{"formula": "HfFe₅", "sg": "Cmmm", "xc": "LDA", "density of electronic states g(E) within roughly 0.2 eV on either side of the Fermi level [states/eV per atom]": 0.676, "spin polarization near E_F [%]": -10.95, "largest local magnetic moment (spin contribution) [μB]": 2.227}
{"formula": "ordered Hf₀.₇₅Zr₀.₂₅C", "sg": "Pm-3m", "xc": "HSE03", "density of electronic states g(E) within roughly 0.2 eV on either side of the Fermi level [states/eV per atom]": 0.069}
{"formula": "HfZr3N4", "sg": "Pmmm", "xc": "PBEsol", "density of electronic states g(E) within roughly 0.2 eV on either side of the Fermi level [states/eV per atom]": 0.308, "modulus of rigidity (Hill average) [GPa]": 167.6, "Hill Young's modulus E_H [GPa]": 417.2, "polycrystalline Poisson's ratio ν (Hill average)": 0.245, "aggregate compressional wave velocity V_P [km/s]": 7.418, "transverse elastic wave velocity in the polycrystal [km/s]": 4.310}
{"formula": "Zr₄NiCu", "sg": "I422", "xc": "r2SCAN", "density of electronic states g(E) within roughly 0.2 eV on either side of the Fermi level [states/eV per atom]": 1.004}
{"formula": "hcp Cd", "sg": "P63/mmc", "case": "-1.5% uniaxial strain along [11-20]", "xc": "HSE06", "density of electronic states g(E) within roughly 0.2 eV on either side of the Fermi level [states/eV per atom]": 0.254}
{"formula": "SrGa2", "sg": "P6/mmm", "case": "on the lattice of LaGa2", "xc": "optB88-vdW", "density of electronic states g(E) within roughly 0.2 eV on either side of the Fermi level [states/eV per atom]": 0.574, "mean carrier speed at the Fermi energy [10⁵ m/s]": 4.354}
{"formula": "CsCl-type PdAl", "case": "+2.25% shear strain between [110] and [001]", "xc": "TM", "density of electronic states g(E) within roughly 0.2 eV on either side of the Fermi level [states/eV per atom]": 0.319, "mean carrier speed at the Fermi energy [10⁵ m/s]": 10.23, "total energy per atom referenced to zero strain [meV/atom]": 2.188, "σ_shear [GPa]": 2.275}
{"formula": "Ti₃NbIn₂", "sg": "P4/mmm", "case": "at 10 GPa", "xc": "SOGGA11", "density of electronic states g(E) within roughly 0.2 eV on either side of the Fermi level [states/eV per atom]": 0.708}
{"formula": "Au₄SnSb", "sg": "P4/mmm", "xc": "rev-vdW-DF2", "density of electronic states g(E) within roughly 0.2 eV on either side of the Fermi level [states/eV per atom]": 0.334}
{"formula": "SrAl₅", "sg": "F-43m", "case": "on the lattice of SrMg5", "xc": "LDA", "remark": "doubtful", "density of electronic states g(E) within roughly 0.2 eV on either side of the Fermi level [states/eV per atom]": 0.599}
{"formula": "Ni₄InSb", "sg": "C2/m", "case": "on the lattice of Ni4AgSb", "xc": "PBEsol", "density of electronic states g(E) within roughly 0.2 eV on either side of the Fermi level [states/eV per atom]": 0.652}
{"formula": "HfVW2", "sg": "Cmmm", "xc": "BEEF-vdW", "density of electronic states g(E) within roughly 0.2 eV on either side of the Fermi level [states/eV per atom]": 1.019, "mean carrier speed at the Fermi energy [10⁵ m/s]": 3.978}
{"formula": "BaAuIn₃", "sg": "I4mm", "case": "+1% biaxial strain in the (110) plane", "xc": "MS2", "density of electronic states g(E) within roughly 0.2 eV on either side of the Fermi level [states/eV per atom]": 0.400}
{"formula": "MnAgZnIn", "sg": "P4mm", "case": "-0.75% uniaxial strain along [110]", "xc": "PBEsol", "remark": "doubtful: it relaxed to a cell whose proportions differ from the given one's by over 8%", "density of electronic states g(E) within roughly 0.2 eV on either side of the Fermi level [states/eV per atom]": 0.526, "mean carrier speed at the Fermi energy [10⁵ m/s]": 4.028, "spin polarization near E_F [%]": -12.69, "largest local magnetic moment (spin contribution) [μB]": 2.952, "total energy per atom referenced to zero strain [meV/atom]": 0.244, "uniaxial normal stress (compression negative) [GPa]": -0.558}
{"formula": "Zr3RhGa3Ge2", "sg": "P-62m", "xc": "optB88-vdW", "density of electronic states g(E) within roughly 0.2 eV on either side of the Fermi level [states/eV per atom]": 0.763}
{"formula": "NiAs-type AlP", "sg": "P63/mmc", "xc": "PBEsol", "density of electronic states g(E) within roughly 0.2 eV on either side of the Fermi level [states/eV per atom]": 0.181, "mean carrier speed at the Fermi energy [10⁵ m/s]": 5.724}
{"formula": "NbPdGe", "sg": "I4/mmm", "xc": "vdW-DF-cx", "density of electronic states g(E) within roughly 0.2 eV on either side of the Fermi level [states/eV per atom]": 0.533}
{"formula": "GaSb (gallium(III) antimonide)", "sg": "R-3m", "xc": "PBEsol", "density of electronic states g(E) within roughly 0.2 eV on either side of the Fermi level [states/eV per atom]": 0.046, "E − E_ZB [meV/atom]": 74.63}
{"formula": "Mo₂WTiSi₄", "sg": "Pmm2", "xc": "HSE12", "density of electronic states g(E) within roughly 0.2 eV on either side of the Fermi level [states/eV per atom]": 0.320}
{"formula": "TiPtS2Se2", "sg": "P3m1", "xc": "LDA", "density of electronic states g(E) within roughly 0.2 eV on either side of the Fermi level [states/eV per atom]": 0.295}
{"formula": "ScIr₂Ga", "sg": "Fm-3m", "xc": "PBEsol", "density of electronic states g(E) within roughly 0.2 eV on either side of the Fermi level [states/eV per atom]": 0.100}
{"formula": "VAu3Cu2", "sg": "P4/mmm", "case": "on the lattice of VPd3Cu2", "xc": "LDA", "density of electronic states g(E) within roughly 0.2 eV on either side of the Fermi level [states/eV per atom]": 0.583}
{"formula": "Mg₂PtCu", "sg": "Fm-3m", "xc": "SCAN+rVV10", "density of electronic states g(E) within roughly 0.2 eV on either side of the Fermi level [states/eV per atom]": 0.293, "mean carrier speed at the Fermi energy [10⁵ m/s]": 10.55}
{"formula": "3R-NbS2", "sg": "R3m", "xc": "GFN1-xTB (tight binding)", "remark": "doubtful: it relaxed to a cell whose proportions differ from the given one's by over 8%", "density of electronic states g(E) within roughly 0.2 eV on either side of the Fermi level [states/eV per atom]": 1.403, "mean carrier speed at the Fermi energy [10⁵ m/s]": 1.158}
{"formula": "CaCuGeSi₂", "sg": "I4mm", "case": "on the lattice of CaPtGeSi2", "xc": "r2SCAN", "density of electronic states g(E) within roughly 0.2 eV on either side of the Fermi level [states/eV per atom]": 0.194, "Drude ħω_p (rms average over x, y and z) [eV]": 5.444, "free-carrier plasma energy in the ab plane [eV]": 6.460, "bare c-axis plasma frequency ω_p,c [eV]": 2.332, "direction-averaged ρλ [10⁻¹⁶ Ω m²]": 19.28, "ab-plane ρ × λ [10⁻¹⁶ Ω m²]": 14.23}
{"formula": "MoCo₂", "sg": "Cmcm", "case": "at 5 GPa", "xc": "r2SCAN", "density of electronic states g(E) within roughly 0.2 eV on either side of the Fermi level [states/eV per atom]": 0.999}
{"formula": "BaCaAg4Si4", "sg": "Cmmm", "xc": "r2SCAN", "density of electronic states g(E) within roughly 0.2 eV on either side of the Fermi level [states/eV per atom]": 0.293}
{"formula": "MnCuGa", "sg": "P6₃/mmc", "xc": "WC", "density of electronic states g(E) within roughly 0.2 eV on either side of the Fermi level [states/eV per atom]": 0.574, "spin polarization near E_F [%]": -31.91, "largest local magnetic moment (spin contribution) [μB]": 2.866}
{"formula": "Ca₂ScO₃", "sg": "Immm", "xc": "r2SCAN", "density of electronic states g(E) within roughly 0.2 eV on either side of the Fermi level [states/eV per atom]": 0.277, "Drude ħω_p (rms average over x, y and z) [eV]": 4.227, "direction-averaged ρλ [10⁻¹⁶ Ω m²]": 15.73}
{"formula": "Al₅N₄As", "sg": "I-4m2", "xc": "r²SCAN-L", "density of electronic states g(E) within roughly 0.2 eV on either side of the Fermi level [states/eV per atom]": 0.108}
{"formula": "BaCa3Zn2", "sg": "P4mm", "case": "on the lattice of BaSr3Zn2", "xc": "HSE06", "remark": "doubtful", "density of electronic states g(E) within roughly 0.2 eV on either side of the Fermi level [states/eV per atom]": 0.921}
{"formula": "ε-tantalum mononitride", "sg": "P-62m", "case": "-0.8% biaxial strain in the (0001) plane", "xc": "r2SCAN", "density of electronic states g(E) within roughly 0.2 eV on either side of the Fermi level [states/eV per atom]": 0.084, "total energy per atom referenced to zero strain [meV/atom]": 3.301, "mean in-plane stress (negative in compression) [GPa]": -5.844}